First-principles data

TaHfN2 [P-6m2], (11-20) face, 9.0 Å thick
functional: DFT (r2SCAN)
surface energy: 2.50 J/m2

BiCuSCl2 [Cmcm], (100) face, 8.0 Å thick
functional: r²SCAN+D3(BJ)
remark: doubtful: it includes the strain energy of another functional's geometry
surface energy: 0.44 J/m2